DFT results

We ran r2SCAN on TiNbMn4SnSb in P4/mmm and found that its formation energy is -0.2 eV atom⁻¹.

We ran r²SCAN+rVV10 on NaCdBi in Pnma and found that its formation energy is -0.3 eV atom⁻¹.

We ran r2SCAN on Sc2Mn5 in I4/mmm, No. 139 and found that its formation energy is 0.0 eV atom⁻¹.

We ran r2SCAN on TiWSn2 in P3m1, No. 156 and found that its formation energy is -0.1 eV atom⁻¹.

We ran r2SCAN on Cs3AgI2 in P-3m1, No. 164 and found that its formation energy is -1.1 eV atom⁻¹.

When LiBe3ZnAs3 in R3m (no spin) is calculated with r2SCAN, the formation energy is -0.3 eV atom⁻¹.

When Sc2Sn2O5 in Pc is calculated with r²SCAN+rVV10, the formation energy is -2.7 eV atom⁻¹.

We ran r²SCAN+rVV10 on Fr4Sr3CaBi4 in Pm and found that its formation energy is -0.8 eV atom⁻¹.

We ran r2SCAN on FePd6AlB in P4 and found that its formation energy is -0.4 eV atom⁻¹.

When Ti2RuO6 in P21/c, No. 14 is calculated with r2SCAN, the formation energy is -2.6 eV atom⁻¹.

We ran r²SCAN+rVV10 on ZrAs2Se5 in P-1 and found that its formation energy is -0.7 eV atom⁻¹.

When Na2HgSn in Cmcm, No. 63 is calculated with r2SCAN, the formation energy is -0.3 eV atom⁻¹.

When CaRuSiSe5 in Pc, No. 7 is calculated with r2SCAN, the formation energy is -0.9 eV atom⁻¹.

We ran r²SCAN+U on manganese molybdate (MnMoO4) in Cc, No. 9 and found that its formation energy is -2.0 eV atom⁻¹. Measurements on MnMoO4 (C2/m) find a formation enthalpy of -284.8 kcal/mol (298 K, solution calorimetry).

When PdRuO2 in P21/m, No. 11 is calculated with r2SCAN, the formation energy is -0.7 eV atom⁻¹.

We ran r²SCAN+rVV10 on NiSe2 in P63/mmc and found that its formation energy is -0.3 eV atom⁻¹. In experiments on NiSe2 (Pa-3), the formation enthalpy is -26 kcal/mol, or -0.376 eV/atom (298 K).

We ran r²SCAN+U on SrTiO2 in R-3, No. 148 and found that its formation energy is -2.7 eV atom⁻¹.

When AgBi2SbO6 in Pm, No. 6 is calculated with r²SCAN+rVV10, the formation energy is -1.3 eV atom⁻¹.

We ran r²SCAN+rVV10 on Be4SnS4 in R-3m, No. 166 and found that its formation energy is -1.0 eV atom⁻¹.

When VSb2Se7 in C2/m, No. 12 is calculated with r²SCAN+rVV10, the formation energy is -0.2 eV atom⁻¹.

We ran HSE06 on LuMg(NO3)5 in P1, No. 1 and found that its formation energy is -0.9 eV atom⁻¹.

We ran r2SCAN on NbOF in Pnma, No. 62 and found that its formation energy is -2.6 eV atom⁻¹.

We ran r²SCAN+rVV10 on CrVSbTe3 in Pmn21, No. 31 and found that its formation energy is -0.4 eV atom⁻¹.

When arsenic(III) oxide (As2O3) in I213, No. 199 is calculated with r2SCAN, the formation energy is -1.2 eV atom⁻¹. In experiments on As2O3 (phase not stated), the formation enthalpy is -656.8 kJ/mol, or -1.361 eV/atom.